rhombohedral lanthanum copper fluoride LaCuF6 (space group R-3m) | r2SCAN meta-GGA | mean electron mass: 1.25 m_e
monoclinic cesium iridium sulfide Cs4IrS4 (space group C2/m), under uniaxial strain of +3% in the [100] direction, other dimensions fixed | HLE17 (remark: not the ground state) | largest spin moment on one atom: 1.446 μB